Calculated properties

Within DFT-HSE06, the N_O defect in amorphous InGaZnO4 with a low mass density of 5.24 g cm⁻³ (at an O site originally bonded to Ga at 1.86 Å, Ga at 1.88 Å, Zn at 2.04 Å) (remark: a learned potential made the glass; not checked against measurements, and a related check on crystals missed; a single hole may be bound too weakly; one site in one model) is found to have a transition level ε(1+/0) measured down from the CBM of 1.32 eV, a transition level ε(0/1-) measured down from the CBM of 0.69 eV, a transition level ε(1+/0) measured from the VBM of 1.35 eV and a transition level ε(0/1-) measured from the VBM of 1.97 eV.